| Compound | Case | Method | Remark | E_seg relative to a substitutional site in bulk NiSi (negative if bound) [eV] |
|---|---|---|---|---|
| Zn substituting for Ni at the (011) twin boundary in MnP-type NiSi | substituting for Ni 3.1 Å from the boundary plane, one solute atom per 0.66 nm² | r2SCAN | not checked against measurements | -0.01 |